crystal	symmetry	method	result
monoclinic Al$_{8}$PtCuGd$_{2}$Ge$_{4}$	C2/m, #12	DFT-PBEsol	Pt–neighbour distance averaged over the 8 closest atoms 2.516 Å; Cu–neighbour distance averaged over the 8 closest atoms 2.478 Å
orthorhombic Pt$_{3}$IrB$_{8}$	Fmm2, #42	DFT (r2SCAN)	Pt–neighbour distance averaged over the 8 closest atoms 2.241 Å